{"formula": "bare W(110) surface relative to amorphous TiO2 with 4.1 OH nm⁻²", "case": "initial uptake of tetrakis(dimethylamido)hafnium after the inhibitor butanal (100 Pa; a layer with a one-molecule gap in each cell wherever it stays), precursor partial pressure 10 Pa", "xc": "transition-state theory on optB88-vdW//r2SCAN+rVV10 (no better than guessing on published processes)", "remark": "r2SCAN+rVV10 missed its lab check on sticking probabilities; first steps on ideal surfaces, not a film's selectivity; one patch of a glass that a learned potential made; the limits are for a further step that takes 1 s or no time; this approach missed its lab check on selectivity; uptake on TiO2 is rough; uptake on W(110) may be too high", "log10 uptake-rate ratio, W(110) over TiO2, at 150 °C (lower bound)": -5.0, "log10 uptake-rate ratio, W(110) over TiO2, at 250 °C (lower bound)": -6.1, "log10 uptake-rate ratio, W(110) over TiO2, at 350 °C (lower bound)": -6.8, "upper bound for the uptake rate on W(110) relative to that on TiO2, as log10, at 150 °C": -2.7, "upper bound for the uptake rate on W(110) relative to that on TiO2, as log10, at 250 °C": -4.3, "upper bound for the uptake rate on W(110) relative to that on TiO2, as log10, at 350 °C": -5.3}